Calculations on t-ZrO2 with r2SCAN yield an electronic permittivity of 5.07, a lowest optical vibration of 103 cm⁻¹, a highest vibration at Γ, with the longitudinal shift of 746 cm⁻¹, a largest principal refractive index of 2.30 and a largest principal Born charge of Zr of 5.72 e. Experimentally, it has an electronic permittivity of 4.9 (tetragonal, average over directions).